Calculated properties

an extra Ru atom in amorphous La2O3, charge +2, mean over cells' lowest sites by r2SCAN (remark: this method missed its lab check; a learned potential made the glass) -> distance from Ru to its nearest atom 1.95 Å